Simulation summary

1. trigonal Tl$_2$CdO$_2$ (P$\bar{3}$m1, trigonal): r²SCAN+rVV10 cell volume per atom 18.4 Å³ per atom
2. triclinic LaCoO$_3$ (P$\bar{1}$, triclinic): HSE06 theoretical electronic band gap 2.39 eV; vs lab value: LaCoO3 (R-3c): band gap 0.3 eV
3. rhombohedral CaMgP$_2$Se$_6$ (R3, rhombohedral): r²SCAN+rVV10 formation energy -0.87 eV/atom
4. MnClF (Pmn21): r²SCAN+U mass per unit volume 3.57 g/cm³, signed distance to the hull of all other phases (positive above) 54 meV per atom